DFT results

| Crystal | Symmetry | Functional | Modulus of rigidity (G) [GPa] | Young's modulus (Y) [GPa] | lab value |
|---|---|---|---|---|---|
| CsSi | P-43n | r2SCAN+rVV10 | 6 | 17 | - |
| CaY4AgAlBi | Fmmm | PBEsol | 30 | 76 | - |
| LuHf2IrGeAs | Pmmn | r2SCAN | 65 | 168 | - |
| TcAlSi | I4mm | r2SCAN | 168 | 396 | - |
| Mg4Zn2As2Te3 | I-4m2 | r2SCAN+rVV10 | 16 | 44 | - |
| CaIrSi | Pnma | PBEsol | 59 | 153 | - |
| CsK3LaBi3S8 | R-3m | r2SCAN+rVV10 | 24 | 60 | - |
| SbSe2 | C2/m | r2SCAN+rVV10 | 14 | 35 | - |
| ZrN | P63/mmc | PBEsol | 175 | 431 | ZrN (Fm-3m): shear modulus 160 GPa; ZrN (fcc, Fm-3m): Young's modulus 510 GPa |
| Ba5In3HfTa3O18 | C2/m | r2SCAN | 89 | 225 | - |
| Sc2Ta7O2 | I4/mmm | r2SCAN | 71 | 190 | - |
| HfZr3O8 | I-42m | r2SCAN | 67 | 180 | - |